crystal  case  method  remark  lowest-energy charge state throughout the monolayer WSe2 gap [e]
O dangling bond (backed by one Al and one H) with Cl in place of the O near the interface of amorphous Al2O3 on monolayer WSe2  at a depth of 0.8 Å in amorphous Al2O3 from interface 2  HSE06+D3(BJ)  one site in one model; shallow levels aren't counted  0.00